Compound	Case	Method	Remark	¹⁷O quadrupole coupling constant (C_Q) [MHz]
amorphous InGaZnO4	O atom (bonded to 1 In and 2 Ga at 1.83 to 2.26 Å), defect-free, quenched sample 1	HSE06 on r2SCAN geometries	such values missed their lab check; a learned potential made the glass	5.57